DFT results

Calculations on a neutral P interstitial in trigonal Ga₅AlP₃Sb₃ [P3m1, No. 156] (36-atom cell) with DFT (PBE) yield a largest shift of a host atom of 1.210 Å. With DFT (PBE), we obtain for the (110) surface of SnO2 [I-42d] (8.3 Å film) a mean distance to the nearest neighbour of 1.966 Å, a distance between the film's outermost nuclei of 4.563 Å and a shortest distance between two atoms of 1.943 Å.